Crystal, Space group, System, Method, Remark, Result
CoSi₂, Fm3̄m, "interstitial oxygen (Oᵢ), another low site, O next to 2 Si and 2 Co, 1.33 Å from the nearest ideal Si site", DFT-r2SCAN, "rough, from a coarse k-mesh", relaxation volume 10.0 Å³
monoclinic HfO₂, P2₁/c, "complex of a substitutional lanthanum impurity at the hafnium site and a substitutional silicon impurity at the hafnium site (La_Hf–Si_Hf), in its lowest form at each charge", DFT-r2SCAN, not checked against measurements, "relaxation volume (charge -1, Fermi level at the valence band top) 13.8 Å³; relaxation volume (charge -1, Fermi level at the conduction band bottom) 13.0 Å³; slope of the formation energy with tensile biaxial strain in the (001) plane (charge -1, Fermi level at the valence band top) -169 meV/%; slope of the formation energy with tensile strain under uniaxial stress along [100] (charge -1, Fermi level at the valence band top) -171 meV/%"
monoclinic ZrO₂, -, "complex of a substitutional fluorine impurity at the oxygen site and a substitutional gallium impurity at the zirconium site (F_O–Ga_Zr), in its lowest form at each charge", DFT-r2SCAN, not checked against measurements, relaxation volume (charge 0) -0.8 Å³; slope of the formation energy with tensile biaxial strain in the (001) plane (charge 0) 95 meV/%; slope of the formation energy with tensile strain under uniaxial stress along [100] (charge 0) 2 meV/%
bixbyite Y₂O₃, -, "complex of a substitutional aluminum impurity at the yttrium site and a substitutional nitrogen impurity at the oxygen site (Al_Y–N_O), in its lowest form at each charge", DD-r²SCAN, not checked against measurements, "relaxation volume (charge -1, Fermi level at the valence band top) -9.9 Å³; relaxation volume (charge -1, Fermi level at the conduction band bottom) -14.6 Å³; slope of the formation energy with tensile biaxial strain in the (001) plane (charge -1, Fermi level at the valence band top, minimum over orientations) 61 meV/%; slope of the formation energy with tensile biaxial strain in the (001) plane (charge -1, Fermi level at the valence band top, maximum over orientations) 115 meV/%; slope of the formation energy with tensile strain under uniaxial stress along [110] (charge -1, Fermi level at the valence band top, minimum over orientations) 4 meV/%; slope of the formation energy with tensile strain under uniaxial stress along [110] (charge -1, Fermi level at the valence band top, maximum over orientations) 51 meV/%"
bixbyite In₂O₃, -, "complex of a substitutional molybdenum impurity at the indium site and a substitutional nitrogen impurity at the oxygen site (Mo_In–N_O), in its lowest form at each charge", DFT-HSE06, not checked against measurements, "relaxation volume (charge +1, Fermi level at the valence band top) -3.8 Å³; relaxation volume (charge +1, Fermi level at the conduction band bottom) 2.1 Å³"
wurtzite AlN, P63mc, "Zr on Al's site next to Zr on Al's site, in its lowest form at each charge", DFT-HSE06, the spin is unsure; not checked against measurements, "relaxation volume (charge 0) 17.8 Å³; slope of the formation energy with tensile biaxial strain in the (001) plane (charge 0) -546 meV/%; slope of the formation energy with tensile strain under uniaxial stress along [100] (charge 0, minimum over orientations) -197 meV/%; slope of the formation energy with tensile strain under uniaxial stress along [100] (charge 0, maximum over orientations) -192 meV/%"
low quartz (SiO₂), -, "complex of a substitutional magnesium impurity at the silicon site and interstitial lithium (Mg_Si–Liᵢ), in its lowest form at each charge", DFT-r2SCAN, not checked against measurements, "relaxation volume (charge -1, Fermi level at the valence band top) 23.5 Å³; relaxation volume (charge -1, Fermi level at the conduction band bottom) 8.6 Å³; slope of the formation energy with tensile biaxial strain in the (001) plane (charge -1, Fermi level at the valence band top) -129 meV/%; slope of the formation energy with tensile strain under uniaxial stress along [100] (charge -1, Fermi level at the valence band top, minimum over orientations) -80 meV/%; slope of the formation energy with tensile strain under uniaxial stress along [100] (charge -1, Fermi level at the valence band top, maximum over orientations) -2 meV/%"
zinc-blende GaAs, F-43m, "Rh on Ga's site, in its lowest form at each charge", DD-r²SCAN, the spin is unsure, "relaxation volume (charge 0) -2.3 Å³; slope of the formation energy with tensile biaxial strain in the (001) plane (charge 0, minimum over orientations) -55 meV/%; slope of the formation energy with tensile biaxial strain in the (001) plane (charge 0, maximum over orientations) 46 meV/%; slope of the formation energy with tensile strain under uniaxial stress along [110] (charge 0, minimum over orientations) -27 meV/%; slope of the formation energy with tensile strain under uniaxial stress along [110] (charge 0, maximum over orientations) 23 meV/%"
diamond cubic Si, Fd-3m, "Se on Si's site next to Sn on Si's site, in its lowest form at each charge", DFT-r2SCAN, -, "relaxation volume (charge +1, Fermi level at the valence band top) 16.6 Å³; relaxation volume (charge +1, Fermi level at the conduction band bottom) 13.8 Å³; slope of the formation energy with tensile biaxial strain in the (001) plane (charge +1, Fermi level at the valence band top) -127 meV/%; slope of the formation energy with tensile strain under uniaxial stress along [110] (charge +1, Fermi level at the valence band top, minimum over orientations) -72 meV/%; slope of the formation energy with tensile strain under uniaxial stress along [110] (charge +1, Fermi level at the valence band top, maximum over orientations) -47 meV/%"
alpha-Al2O3, R-3c, "Zn on Al's site next to Zn on Al's site, in its lowest form at each charge", DD-r²SCAN, not checked against measurements, "relaxation volume (charge -1, Fermi level at the valence band top) 10.5 Å³; relaxation volume (charge -1, Fermi level at the conduction band bottom) 2.4 Å³"
HfZrO4, Pc, "N on O's site next to Sr on Hf's site, an ordered alloy, in its lowest form at each charge", DD-r²SCAN, not checked against measurements, "relaxation volume (charge +2, Fermi level at the valence band top) 17.3 Å³; relaxation volume (charge +2, Fermi level at the conduction band bottom) 21.6 Å³"
rutile SnO₂, -, "interstitial vanadium, in the lowest form on its migration path", DFT-r2SCAN, not checked against measurements, "relaxation volume (charge +3, Fermi level at the valence band top) 10.3 Å³; relaxation volume (charge +3, Fermi level at the conduction band bottom) 36.0 Å³"
wurtzite GaN, -, "complex of a substitutional calcium impurity at the gallium site and interstitial hydrogen (Ca_Ga–Hᵢ), in its lowest form at each charge", DFT-r2SCAN, not checked against measurements, "relaxation volume (charge 0) 13.1 Å³; slope of the formation energy with tensile biaxial strain in the (001) plane (charge 0) -275 meV/%; slope of the formation energy with tensile strain under uniaxial stress along [100] (charge 0, minimum over orientations) -99 meV/%; slope of the formation energy with tensile strain under uniaxial stress along [100] (charge 0, maximum over orientations) -90 meV/%"
CaF2, Fm-3m, "interstitial Ga, in the lowest form on its migration path", DFT-HSE06, depends on the cell's size; not checked against measurements, "relaxation volume (charge +3, Fermi level at the valence band top) 34.7 Å³; relaxation volume (charge +3, Fermi level at the conduction band bottom) 71.3 Å³"
cubic diamond (C), -, "complex of substitutional aluminum and substitutional tin (Al_C–Sn_C), in its lowest form at each charge", DFT-HSE06, -, "relaxation volume (charge +1, Fermi level at the valence band top) 22.0 Å³; relaxation volume (charge +1, Fermi level at the conduction band bottom) 22.9 Å³; slope of the formation energy with tensile biaxial strain in the (001) plane (charge +1, Fermi level at the valence band top) -1139 meV/%; slope of the formation energy with tensile strain under uniaxial stress along [110] (charge +1, Fermi level at the valence band top, minimum over orientations) -711 meV/%; slope of the formation energy with tensile strain under uniaxial stress along [110] (charge +1, Fermi level at the valence band top, maximum over orientations) -416 meV/%"
cubic ZnS, -, "complex of a substitutional aluminum impurity at the zinc site and interstitial hydrogen (Al_Zn–Hᵢ), in its lowest form at each charge", DD-r²SCAN, the pair may not be bound; not checked against measurements, "relaxation volume (charge +2, Fermi level at the valence band top) 18.3 Å³; relaxation volume (charge +2, Fermi level at the conduction band bottom) 38.1 Å³; slope of the formation energy with tensile biaxial strain in the (001) plane (charge +2, Fermi level at the valence band top, minimum over orientations) -86 meV/%; slope of the formation energy with tensile biaxial strain in the (001) plane (charge +2, Fermi level at the valence band top, maximum over orientations) -67 meV/%; slope of the formation energy with tensile strain under uniaxial stress along [110] (charge +2, Fermi level at the valence band top, minimum over orientations) -59 meV/%; slope of the formation energy with tensile strain under uniaxial stress along [110] (charge +2, Fermi level at the valence band top, maximum over orientations) -28 meV/%"
zincblende InP, F4̄3m, "interstitial lanthanum (Laᵢ), in the lowest form on its migration path", DFT-HSE06, a rival form or path lies close; the same calculation in r2SCAN missed its lab check, "relaxation volume (charge +3, Fermi level at the valence band top) 48.5 Å³; relaxation volume (charge +3, Fermi level at the conduction band bottom) 91.1 Å³"
4H-SiC, -, "complex of silicon on the carbon site and interstitial fluorine (Si_C–Fᵢ), in its lowest form at each charge", DFT-r2SCAN, not checked against measurements, "relaxation volume (charge -1, Fermi level at the valence band top) 24.2 Å³; relaxation volume (charge -1, Fermi level at the conduction band bottom) 23.8 Å³; slope of the formation energy with tensile biaxial strain in the (001) plane (charge -1, Fermi level at the valence band top) -570 meV/%; slope of the formation energy with tensile strain under uniaxial stress along [100] (charge -1, Fermi level at the valence band top, minimum over orientations) -235 meV/%; slope of the formation energy with tensile strain under uniaxial stress along [100] (charge -1, Fermi level at the valence band top, maximum over orientations) -214 meV/%"
alpha-Ge, -, "substitutional iridium (Ir_Ge), in its lowest form at each charge", DD-r²SCAN, -, "relaxation volume (charge 0) -2.9 Å³; slope of the formation energy with tensile biaxial strain in the (001) plane (charge 0, minimum over orientations) -17 meV/%; slope of the formation energy with tensile biaxial strain in the (001) plane (charge 0, maximum over orientations) 34 meV/%; slope of the formation energy with tensile strain under uniaxial stress along [110] (charge 0, minimum over orientations) -48 meV/%; slope of the formation energy with tensile strain under uniaxial stress along [110] (charge 0, maximum over orientations) 31 meV/%"
β-Ga2O3, C2/m, "Ca on Ga's site next to Zn on Ga's site, in its lowest form at each charge", DD-r²SCAN, not checked against measurements, "relaxation volume (charge -1, Fermi level at the valence band top) 15.6 Å³; relaxation volume (charge -1, Fermi level at the conduction band bottom) 8.4 Å³"
rutile GeO2, P42/mnm, "Ga on Ge's site next to Ga on Ge's site, in its lowest form at each charge", DD-r²SCAN, not checked against measurements, relaxation volume (charge 0) 7.5 Å³
rocksalt MgO, -, "complex of a substitutional nitrogen impurity at the oxygen site and a substitutional nitrogen impurity at the oxygen site (N_O–N_O), in its lowest form at each charge", DFT-r2SCAN, not checked against measurements, "relaxation volume (charge -1, Fermi level at the valence band top) 7.0 Å³; relaxation volume (charge -1, Fermi level at the conduction band bottom) -2.8 Å³"
Si2N2O, Cmc21, "C on N's site next to N on O's site, in its lowest form at each charge", DD-r²SCAN, not checked against measurements, "relaxation volume (charge +1, Fermi level at the valence band top) -3.3 Å³; relaxation volume (charge +1, Fermi level at the conduction band bottom) 6.9 Å³"
wurtzite ZnO, P63mc, "Ag on Zn's site next to In on Zn's site, in its lowest form at each charge", DFT-HSE06, not checked against measurements, "relaxation volume (charge +1, Fermi level at the valence band top) 14.7 Å³; relaxation volume (charge +1, Fermi level at the conduction band bottom) 17.3 Å³; slope of the formation energy with tensile biaxial strain in the (001) plane (charge +1, Fermi level at the valence band top) -210 meV/%; slope of the formation energy with tensile strain under uniaxial stress along [100] (charge +1, Fermi level at the valence band top, minimum over orientations) -92 meV/%; slope of the formation energy with tensile strain under uniaxial stress along [100] (charge +1, Fermi level at the valence band top, maximum over orientations) -40 meV/%"